First-principles data

optB88-vdW//rev-vdW-DF2 gives a (100)-oriented surface of pentamolybdenum trisilicide (Mo5Si3) in I4/mcm, No. 140 (outer planes as cut: Mo2/Si2/Mo2/Mo2Si2 at depths of 0.0/0.6/1.4/2.2 Å, axes: 9.7 × 9.7 × 4.9 Å) (remark: not checked against measurements) a vacuum work function of 4.77 eV.

PBEsol predicts that the (4 4 -1) surface plane of ruthenium aluminide (RuAl) in Pm-3m, No. 221 (unreconstructed, vicinal to (110), second most stable step-edge termination (PBEsol, mid-range chemical potentials), lowest-coordinated atom 7-fold Ru, deficit of 0.5 Al atoms per period relative to bulk plus terraces) (remark: not checked against measurements) has a vacuum work function of 4.81 eV.

RPBE predicts that Ir(111) with Mn in a quarter of its top layer (remark: the added element's arrangement is assumed) has a vacuum work function of 5.12 eV.

RPBE on rescaled PBEsol geometries gives the (701) surface of Cu in Fm-3m (unreconstructed, vicinal to (100)) (remark: not checked against measurements) a vacuum work function of 4.24 eV. When Cu (Fm-3m) is measured, the work function is 4.4 eV (clean surface).